Computed values

r²SCAN+rVV10 predicts that the etch step (*N)SiF3 + *Si-F → *N-*Si + SiF4(g), where the two that stay were already bonded before the step (SiF4 leaving, with a neighbour's F; once the site has reacted with 2 HF) on β-Si3N4(0001) with 6.0 F and 6.0 NH per nm² (1.50 nm² cell) (remark: the saddle covers only part of the step) has an interatomic Si-F distance in the activated complex (bond made by the reaction) of 1.57 Å, an interatomic Si-F distance in the activated complex (bond cleaved by the reaction) of 3.06 Å, an interatomic Si-N distance in the activated complex (bond cleaved by the reaction) of 2.53 Å and a lower bound on the imaginary frequency of the transition state of 58 cm⁻¹.